Calculated properties

| Crystal | Space group | Case | measured | Functional | Remark | Result |
|---|---|---|---|---|---|---|
| Ba$_{2}$ZrSnO$_{6}$ | P4/mmm | biaxially strained by -1.2% in the (110) plane | - | PBEsol | - | a 5.843 angstrom; lattice parameter c 4.122 angstrom; crystallographic density D$_{x}$ 6.850 g/cc; mean nearest-neighbor separation 2.225 angstrom; minimum distance from Zr to its nearest neighbors 2.057 angstrom; first-shell Zr bond distance (max.) 2.092 angstrom |
| cubic perovskite silver tantalate | - | - | AgTaO3 (perovskite type): density 9.244 g/cm³ (X-ray cell volume) | PBE | - | crystallographic density D$_{x}$ 8.766 g/cc; mean nearest-neighbor separation 2.163 angstrom; a 3.996 angstrom; avg. NN distance at the Ag site (12 neighbors) 2.825 angstrom |
| TaTiN$_{2}$ | P$\bar{6}$ | - | - | PET-OMat-S (machine-learned potential) | - | bulk modulus B 257 GPa |
| CsCr2P2 | I4/mmm | - | - | PBEsol | - | C$_{13}$ 24.57 GPa; C$_{33}$ 55.72 GPa; C$_{44}$ 19.75 GPa; maximum atom-resolved spin moment 1.904 μB; isotropic Poisson ratio (VRH) 0.241; v$_{L}$ (polycrystal) 4.061 km/s |
| gamma-Li3AsO4 | Pnma | -0.75% biaxial strain in the (001) plane | - | PBE0@PBE | - | calculated minimum direct energy gap 6.853 eV |
| Th$_{2}$AlAu$_{3}$ | P$\bar{6}$m2 | - | - | MACE-MPA-0 (machine-learned potential) | without LO-TO splitting | ω$_{max}$(Γ) 223 cm-1 |
| AgGa$_{4}$ | P$\bar{6}$m2 | fixed AgAl$_{4}$ cell | - | r²SCAN | - | calculated bandgap energy 0.00 eV |
| TiWO5 | I4mm | at 4 GPa | - | PET-OMAD-S (machine-learned potential) | - | mean atomic volume 16.9 Å³/atom |
| molybdenum ditelluride | - | 2D sheet | - | rVV10 | - | IP 5.02 eV |
| InAuSb$_{2}$ | P3m1 | - | - | PBEsol | - | C$_{44}$ 8.38 GPa |
| C40 chromium disilicide | P6$_{2}$22 | under 3 GPa pressure | CrSi2 (C40, P6222) at ambient pressure: a = 4.42, c = 6.35 Å, density 4910 kg/m³ | r²SCAN | - | a 4.346 angstrom; lattice parameter c 6.291 angstrom; crystallographic density D$_{x}$ 5.236 g/cc; mean nearest-neighbor separation 2.443 angstrom; minimum distance from Si to its nearest neighbors 2.442 angstrom; first-shell Si bond distance (max.) 2.513 angstrom |
| ordered In$_{0.5}$Al$_{0.5}$P | P$\bar{4}$m2 | under uniaxial strain of -2% in the [001] direction | - | GLLB-SC | doubtful | electron effective mass m* 0.31 m_e |